SOGGA11 run on Ti3W2 in R-3m finished: formation energy per atom = -0.01 eV/atom
HSEsol run on orthorhombic CsLi₂RbSSe in Amm2 finished: computed E_gap = 2.67 eV
r2SCAN+D3(BJ) run on Sn3S2Se2Te2 in P3m1, P3m1 order with 0% unlike pairs finished: near-Fermi-level density of states (DOS, window half-width ≈ 0.4 eV) = 0.203 states/eV per atom, total energy with respect to the P3m1 configuration with 33% unlike-atom pairs = -5.574 meV/atom
DFT-PBEsol run on monoclinic HgPb₂Sn₃Te₆ in C2/m, -0.8% uniaxial strain parallel to [010] (remark: doubtful) finished: energy difference ΔE with respect to the unstrained lattice = 0.360 meV/atom